DFT results

AlGa5N3P3 (space group P3m1) / HSE12s / calculated band gap E_g: 0.00 eV
vanadium tungsten boride (VWB4) (space group Pmmm) / r2SCAN+SOC / calculated band gap E_g: 0.00 eV
C28H10F8Se4 (space group P21/c) / PBE0-1/3 / calculated band gap E_g: 3.16 eV
Li7Cu intermetallic (space group C2/m) / HSE / calculated band gap E_g: 0.00 eV